## monoclinic Rh7Mg3P4 (C2/m)
DFT-r2SCAN results
remark: metallic, and in good metals electrons carry most of the heat
K/G: 3.06
longitudinal speed of sound: 5.78 km/s
sound velocity v_T (shear mode): 2.76 km/s
Debye velocity: 3.10 km/s
Debye characteristic temperature: 379 K
minimum lattice thermal conductivity: 1.1 W/(m·K)

## byströmite (MgSb2O6)
r2SCAN shifted to the HSE06 gap results
long-wavelength limit of the optical refractive index n_∞: 1.89
electronic contribution to the dielectric constant: 3.58
RI at 589 nm: 1.92
optical anisotropy Δn in the long-wavelength limit: 0.081
optical birefringence at 589 nm: 0.080
V_d: 37
measured: refractive index 1.885 (bystromite, at 589 nm)

## monoclinic PuCuAgO5 (C2/c)
r2SCAN+U results
calculated smallest valence-to-conduction band separation at the same k-point: 0.44 eV
calculated E_gap with SO coupling: 0.41 eV

## triclinic Mg2Sc13 (P-1)
DFT-r2SCAN results
Bader volume averaged over Sc sites: 23.6 Å3
Bader volume averaged over Mg sites: 30.5 Å3

## Tl3LaSm2S6 (C2/m)
r2SCAN+rVV10 results
conduction-band effective mass along a: 0.76 m₀
effective electron mass in the b direction: 0.88 m₀
m_e* (⊥ ab): 4.5 m₀

## cubic HfMnF6 (Fm-3m)
r2SCAN+U results
net magnetization: 0.0 μB per atom

## orthorhombic GaCa3N3 (Cmce)
DFT-HSE06 results
calculated smallest valence-to-conduction band separation at the same k-point: 3.36 eV
calculated E_gap with SO coupling: 3.34 eV

## monoclinic AuAg5F6 (C2/m)
r2SCAN with spin–orbit coupling results
spin-orbit-induced spin splitting in the valence band: 0.00 meV
linear spin-splitting coefficient for holes: 0.00 eV Å
spin-splitting energy ΔE (CB): 0.00 meV
spin-splitting strength α in the conduction band: 0.00 eV Å

## monoclinic Ni2BaGe2 (C2/m)
DFT-r2SCAN results
Ba 5p PDOS per atom integrated over occupied states: 6.0
band center ε_5p − E_F of occupied Ba states: -13.70 eV
Ni 3d PDOS per atom integrated over occupied states: 8.9
band center ε_3d − E_F of occupied Ni states: -1.97 eV
Ge 4s PDOS per atom integrated over occupied states: 1.6
band center ε_4s − E_F of occupied Ge states: -8.72 eV

## cubic PtFe3 (Pm-3n)
DFT-r2SCAN results
net magnetization: 2.3 μB per atom
measured: PtFe3 (Cu3Au (L1_2) type, ordered, Pm-3m): saturation moment per atom 2.2 μB (extrapolated to 0 K, magnetization)

## orthorhombic MgCs2H4 (Pnma)
DFT-r2SCAN results
Bader volume averaged over Cs sites: 40.3 Å3
Bader volume averaged over Mg sites: 7.1 Å3
Bader volume averaged over H sites: 18.9 Å3

## rhombohedral Rh3NaFr2F12 (R-3m)
DFT-HSE06 results
calculated smallest valence-to-conduction band separation at the same k-point: 3.33 eV
calculated E_gap with SO coupling: 3.17 eV
calculated SOC-corrected minimum direct gap: 3.17 eV

## monoclinic Pb5BaS6 (C2/m)
r2SCAN+rVV10 results
calculated SOC-corrected minimum direct gap: 0.82 eV

## orthorhombic Ta2Mn3Se8 (Pbam)
DFT-r2SCAN results
density of states at the Fermi level with spin-orbit coupling: 0.20 per eV per atom

## cubic Ga2Pt6B (Fm-3m)
DFT-r2SCAN results
ε_2 at 0.5 eV excluding the intraband (Drude) term: 7.7
ε_2 at 0.75 eV excluding the intraband (Drude) term: 4.7
ε_2 at 1 eV excluding the intraband (Drude) term: 9.9
ε_2 at 1.25 eV excluding the intraband (Drude) term: 22
ε_2 at 1.5 eV excluding the intraband (Drude) term: 29
ε_2 at 2 eV excluding the intraband (Drude) term: 45

## monoclinic Al3MoTi6 (P21/m)
DFT-r2SCAN results
Ti 3d partial density of states at the Fermi level per eV per Ti atom: 0.86
Mo 4d partial density of states at the Fermi level per eV per Mo atom: 0.28
Al 3p partial density of states at the Fermi level per eV per Al atom: 0.17